{"formula": "Mg5Nb4O15", "sg": "P1", "xc": "DFT-r2SCAN", "formation energy [eV/atom]": -2.95}
{"formula": "triclinic Ba4Sr4CaCd3Mo4O24", "sg": "P-1, No. 2", "case": "(113) surface plane, against: GaAs", "xc": "band alignment (HSE06, as a correction to r2SCAN)", "remark": "about 1.7 eV less on a face of like energy", "barrier for holes from GaAs by HSE06 [eV]": 1.53}
{"formula": "ZrRhIr2Au2", "sg": "C2/m", "xc": "DFT-r2SCAN", "formation energy [eV/atom]": -0.46}
{"formula": "cubic RhZnSb", "sg": "Fm-3m, No. 225", "case": "(331) surface plane", "xc": "r2SCAN+rVV10", "surface energy [J/m2]": 1.22}